Compound  Case  Functional  Remark  Result
hcp Ru asymmetric 22° GB (10 -9 -1 7)/(5 -11 6 7) with interstitial O  MLFF-screened site, rank 2 out of 136 counting from the most stable, areal solute concentration 0.84 atoms/nm²  r²SCAN + Landauer transport  this method missed its lab check on pure metals' clean boundaries  solute-induced increase in specific grain boundary resistance 0.028 fΩ m²; area-normalized resistance 0.690 fΩ m²; mean electron reflectance with the (10 -9 -1 7) grain as the incident side 51.8 %; mean electron reflectance with the (5 -11 6 7) grain as the incident side 52.9 %; Landauer–Büttiker conductance per unit area 0.7578 ×10¹⁵ S/m²
Al at the coherent Σ3 (112)[1-10] twin STGB of Mo (bcc)  solute in place of Mo, solute density per area 8.22 nm⁻²  LAK + Landauer transport  the same calculation in r2SCAN missed its lab check on pure metals' clean boundaries; the solute hardly binds there; the solute's site lies off the boundary plane; may not be converged  solute-induced increase in specific grain boundary resistance 0.505 fΩ m²; area-normalized resistance 1.18 fΩ m²; average electron reflection coefficient 57.7 %; Landauer–Büttiker conductance per unit area 0.4882 ×10¹⁵ S/m²
fcc Cu Σ7(321)[-111] symmetric tilt GB with Cl solute  solute in place of Cu, solute density per area 4.18 nm⁻²  r²SCAN + Landauer transport  this method missed its lab check on pure metals' clean boundaries; the solute changed the boundary's structure; may not be converged  solute-induced increase in specific grain boundary resistance 0.904 fΩ m²; area-normalized resistance 1.06 fΩ m²; average electron reflection coefficient 54.8 %; Landauer–Büttiker conductance per unit area 0.5169 ×10¹⁵ S/m²
Si substituting for Al at the Σ3 (111)[1-10] symmetric tilt grain boundary in CsCl-type NiAl  7.04 at/nm² of solute  PBEsol + Landauer transport  the same calculation in r2SCAN missed its lab check on pure metals' clean boundaries; may not be converged  solute-induced increase in specific grain boundary resistance 0.213 fΩ m²; area-normalized resistance 0.892 fΩ m²; average electron reflection coefficient 49.1 %; Landauer–Büttiker conductance per unit area 0.5511 ×10¹⁵ S/m²